Simulation summary

## otherwise H-terminated Si(110), reaction Cl* + H* → HCl(g) (recombinative desorption) at two bonded surface atoms (Si-Cl and Si-H), cell cross-section 1.25 nm² parallel to the surface
transition-state theory on RPBE//r2SCAN+rVV10 results
remark: r2SCAN+rVV10 missed its lab check on barriers; the products lie above the transition state
log10 of the rate constant in s⁻¹ at 400 °C: -5.1
log10 of the rate constant in s⁻¹ at 600 °C: -0.7
log10 of the rate constant in s⁻¹ at 800 °C: 2.0
log10 of the rate constant in s⁻¹ at 1000 °C: 3.9

## otherwise clean Si(001)-(2×1) with rebonded SB step edges, reaction H* + H* → H2(g) (recombinative desorption) at the two atoms of the upper terrace's last dimer (Ge-H and Ge-H), cell cross-section 4.73 nm² parallel to the surface
transition-state theory on rev-vdW-DF2//r2SCAN+rVV10 results
remark: r2SCAN+rVV10 missed its lab check on barriers; the steps were kept buckled, though a level form with spins is lower in some methods
log10 of the rate constant in s⁻¹ at 400 °C: 2.4
log10 of the rate constant in s⁻¹ at 600 °C: 5.0
log10 of the rate constant in s⁻¹ at 800 °C: 6.7
log10 of the rate constant in s⁻¹ at 1000 °C: 7.9

## hydroxylated monoclinic HfO2(-111), with 2.3 terminal OH and 2.3 bridging OH per nm², reaction O-H* + O-ZnEt* → (O)2Zn* + C2H6 (later ligand exchange; following O-H* + ZnEt2 → O-ZnEt* + C2H6; the grafted Zn is bonded to one O and one OH of the surface), 1.31 nm² cell
transition-state theory on RPBE//r2SCAN+rVV10 results
remark: r2SCAN+rVV10 missed its lab check on barriers
log10 of the rate constant in s⁻¹ at 100 °C: -10.9
log10 of the rate constant in s⁻¹ at 200 °C: -6.0
log10 of the rate constant in s⁻¹ at 300 °C: -2.8
log10 of the rate constant in s⁻¹ at 400 °C: -0.5

## Ru(0001) with a terrace F coverage of 4.0 nm⁻², etch step *RuO + *F → RuOF(g) (the Ru is an adatom, and takes F from the terrace), simulation cell with a 1.01 nm² cross-section parallel to the surface
transition-state theory on r2SCAN+rVV10 results
remark: not checked against measurements; a higher saddle may lie on the way; a structure isn't fully relaxed; the products lie above the transition state
log10 of the rate constant for crossing the barrier (in s⁻¹) at 25 °C: 3.2
log10 of the rate constant for crossing the barrier (in s⁻¹) at 250 °C: 7.5
log10 of the rate constant for crossing the barrier (in s⁻¹) at 600 °C: 9.7

## Si(001) 2×1 surface, H-terminated away from the reaction site, with one Sb atom immediately beneath the site, reaction SiH2Cl2(g) → SiH2Cl* + Cl* (dissociative adsorption) at the two atoms of one dimer (bare Si and bare Si), cell cross-section 2.36 nm² parallel to the surface
transition-state theory on rev-vdW-DF2//r2SCAN+rVV10 results
remark: r2SCAN+rVV10 missed its lab check on barriers
log10 of the rate constant in s⁻¹ from the adsorbed state at 800 °C: 10.2
log10 of the rate constant in s⁻¹ from the adsorbed state at 1000 °C: 10.4

## clean (11-20) surface of GaN, reaction Ge (adatom) + Ga (top layer) → Ge (top layer) + Ga (adatom) (an adatom's exchange into the top layer), cell cross-section 1.14 nm² parallel to the surface
transition-state theory on rev-vdW-DF2//r2SCAN+rVV10 results
remark: not checked against measurements
log10 of the rate constant in s⁻¹ at 700 °C: 7.7
log10 of the rate constant in s⁻¹ at 900 °C: 8.6
log10 of the rate constant in s⁻¹ at 1100 °C: 9.3

## amorphous SiO2 with 4.1 OH groups per square nanometer, reaction O-H* + O-AlEt2* → (O)2AlEt* + C2H6 (later ligand exchange; following O-H* + AlEt3 → O-AlEt2* + C2H6; the grafted Al is bonded to one O and one OH of the surface), cell cross-section 1.45 nm² parallel to the surface
transition-state theory on HSE06-D3(BJ)//r2SCAN+rVV10 results
remark: r2SCAN+rVV10 missed its lab check on barriers; a higher saddle may lie on the way; one patch of a glass that a learned potential made
log10 of the rate constant in s⁻¹ at 100 °C: 5.4
log10 of the rate constant in s⁻¹ at 200 °C: 6.8
log10 of the rate constant in s⁻¹ at 300 °C: 7.8
log10 of the rate constant in s⁻¹ at 400 °C: 8.4

## fluorine-passivated β-Ga2O3(010) with 11.6 fluorine atoms per nm², ligand transfer F* + SnCl4 → Cl* + SnFCl3, which hands Cl to a top Ga atom (originally bonded to 3 F and 2 O), simulation cell with a 1.37 nm² cross-section parallel to the surface
transition-state theory on r2SCAN+rVV10 results
remark: this method missed its lab check on barriers; a higher saddle may lie on the way; a lower path may exist; the barrier may be largely the molecule's release from another site; the products lie above the transition state; the surface is metastable, as it has a lower form
log10 of the rate constant (s⁻¹) from the adsorbed state at 150 °C: 5.3
log10 of the rate constant (s⁻¹) from the adsorbed state at 250 °C: 6.7
log10 of the rate constant (s⁻¹) from the adsorbed state at 350 °C: 7.7

## bare wurtzite ZnO(10-10), ligand transfer O* + COF2 → O-COF* + F*, which hands F to a top Zn atom (originally bonded to 3 O), 1.34 nm² cell
transition-state theory on rev-vdW-DF2//r2SCAN+rVV10 results
remark: not checked against measurements
log10 of the rate constant (s⁻¹) from the adsorbed state at 150 °C: 10.8
log10 of the rate constant (s⁻¹) from the adsorbed state at 250 °C: 11.1
log10 of the rate constant (s⁻¹) from the adsorbed state at 350 °C: 11.3

## bare β-Si3N4(0001) surface, reaction Hf(NEtMe)4 → Hf(NEtMe)3* + NEtMe* (dissociative adsorption), cell cross-section 1.50 nm² parallel to the surface
transition-state theory on HSE06-D3(BJ)//r2SCAN+rVV10 results
remark: r2SCAN+rVV10 missed its lab check on barriers
log10 of the rate constant in s⁻¹ from the adsorbed state at 100 °C: -1.7
log10 of the rate constant in s⁻¹ from the adsorbed state at 200 °C: 1.4
log10 of the rate constant in s⁻¹ from the adsorbed state at 300 °C: 3.4
log10 of the rate constant in s⁻¹ from the adsorbed state at 400 °C: 4.8

## OH-terminated 4H-SiC(0001) (one OH per surface Si atom), etch step (*C)3Si(OH) + HF(g) + H2O(g) → (*C)3SiF + H2O(g) + H2O(g) (HF replacing OH, with H2O as the proton's relay), computational cell spanning 0.98 nm² in the surface plane
transition-state theory on r2SCAN+rVV10 results
remark: this method missed its lab check on barriers; on the hexagonally stacked one of this polytype's two terraces
log10 of the rate constant in s⁻¹ for reaction from the adsorbed state at 25 °C: -14.8
log10 of the rate constant in s⁻¹ for reaction from the adsorbed state at 250 °C: -3.9
log10 of the rate constant in s⁻¹ for reaction from the adsorbed state at 600 °C: 1.8

## clean Ge(001)-(2×1) apart from the reaction site, reaction GeH2* → Ge* + H2(g) (elimination from an adsorbed fragment; the group's H leaves with one of its own H atoms) bridging the two atoms of one dimer (Ge and Ge), cell cross-section 2.56 nm² parallel to the surface
transition-state theory on HSE06-D3(BJ)//r2SCAN+rVV10 results
remark: not checked against measurements; the surface rearranged as it relaxed
log10 of the rate constant in s⁻¹ at 300 °C: 4.0
log10 of the rate constant in s⁻¹ at 400 °C: 5.4
log10 of the rate constant in s⁻¹ at 500 °C: 6.4

## unpassivated Mo(110) surface, reaction SiH2Cl* → SiH2* + Cl* (further dissociation; following SiH2Cl2 → SiH2Cl* + Cl*; the grafted Si is bonded to three Mo of the surface), cell cross-section 1.12 nm² parallel to the surface
transition-state theory on RPBE//r2SCAN+rVV10 results
remark: not checked against measurements
log10 of the rate constant in s⁻¹ at 100 °C: 7.9
log10 of the rate constant in s⁻¹ at 200 °C: 8.9
log10 of the rate constant in s⁻¹ at 300 °C: 9.5
log10 of the rate constant in s⁻¹ at 400 °C: 10.0

## otherwise H-covered Si(001)-2×1, reaction SiH2Cl2(g) → SiH2Cl* + Cl* (dissociative adsorption; SiH2Cl goes to the P atom and Cl to the Si atom) at the two atoms of one dimer (bare Si and bare P), 2.36 nm² cell
transition-state theory on rev-vdW-DF2//r2SCAN+rVV10 results
remark: r2SCAN+rVV10 missed its lab check on barriers; a barrierless path may exist
log10 of the rate constant in s⁻¹ from the adsorbed state at 800 °C: 7.8
log10 of the rate constant in s⁻¹ from the adsorbed state at 1000 °C: 8.5